DFT results

crystal & space group & method & average atomic basin volume of vanadium from Bader analysis [Å3] & average atomic basin volume of tungsten from Bader analysis [Å3] & average atomic basin volume of ruthenium from Bader analysis [Å3] \\
\hline
V2WRu & P4/mmm & r2SCAN & 9.7 & 17.9 & 18.2 \\